Within MS2, tetragonal BaMnAs (barium manganese arsenide) (P4/nmm) is found to have a density of states within about 0.2 eV of the Fermi level of 0.523 states/eV per atom, a spin polarisation near the Fermi level of -40.35 % and a largest spin moment on one atom of 2.085 μB.

cubic Sc-Ag-In compound ScAgIn$_{2}$ (Fm$\bar{3}$m) was studied in MS0, where its formation energy equals -0.28 eV/atom.

In2PbCl2Br2 (C2/m) (+2.4% biaxial strain in the (001) plane) was studied in HSE06, where its calculated smallest direct gap equals 2.371 eV.

Within r2SCAN, LuInSe2 (R-3m) is found to have a bulk modulus of 42 GPa.

tetragonal TiNbN$_{2}$ (titanium niobium nitride) (P4/mmm) (+1.6% (001) biaxial strain) was studied in LDA, where its density of states within about 0.2 eV of the Fermi level equals 0.487 states/eV per atom, its mean Fermi velocity equals 7.589 10⁵ m/s and its mean in-plane stress, positive in tension equals 11.73 GPa.

Within LAK, sillimanite (Al$_{2}$SiO$_{5}$) (remark: doubtful: it includes the strain energy of another functional's geometry) is found to have a formation energy of -3.26 eV/atom. As measured, it has a formation enthalpy of -618.4 kcal/mol, or -3.352 eV/atom (sillimanite, 298 K).

Within EV93, tetragonal Cu$_{2}$NF (I4$_{1}$/amd) is found to have a calculated band gap of 0.00 eV.

tetragonal Ba$_{8}$LaYS$_{10}$ (barium lanthanum yttrium sulfide) (P4) was studied in r2SCAN, where its volume equals 30.7 Å³/atom.

tetragonal Rh-Cu compound Rh$_{3}$Cu$_{5}$ (I$\bar{4}$m2) was studied in r2SCAN (remark: doubtful: it includes the strain energy of another functional's geometry), where its formation energy equals 0.06 eV/atom.

tetragonal Al-Mo compound AlMo (I4$_{1}$/amd) was studied in PET-OMat-S (machine-learned potential), where its volume equals 15.1 Å³/atom.

Within rSCAN, TiMnPtAl (F-43m) is found to have a mean electron effective mass of 0.89 m_e.

Within r2SCAN, tetragonal Mg-La-Cu-Al compound MgLa$_{2}$Cu$_{3}$Al$_{4}$ (P$\bar{4}$m2) (-1.2% (100) biaxial strain) is found to have a density of states within about 0.2 eV of the Fermi level of 0.613 states/eV per atom, an energy relative to the unstrained cell of 2.406 meV/atom and a mean in-plane stress, positive in tension of -1.718 GPa.

Within TM, Sr3Pd (P6322) (remark: doubtful: the average over energy may be far from the value at the Fermi level itself, and can even change the other way) is found to have a density of states within about 0.2 eV of the Fermi level of 0.619 states/eV per atom.

tetragonal CrV$_{2}$ZnN (chromium vanadium zinc nitride) (P4/mmm) was studied in AM05 (remark: doubtful), where its net magnetic moment equals 0.05 μB/atom.

orthorhombic Li$_{3}$NbS$_{2}$Se$_{2}$ (Cmm2) (-1.6% (100) biaxial strain) was studied in SOGGA, where its volume equals 27.5 Å³/atom.

Within r2SCAN, orthorhombic V$_{2}$WSi$_{6}$ (vanadium tungsten silicide) (C222) (under uniaxial strain of -1% in the [001] direction) is found to have a lattice constant a of 4.590 Å, a lattice constant b of 7.923 Å, a lattice constant c of 6.304 Å, a density of 6.580 g/cm³, a mean distance to the nearest neighbour of 2.458 Å and a shortest distance from W to its first shell of neighbours of 2.533 Å.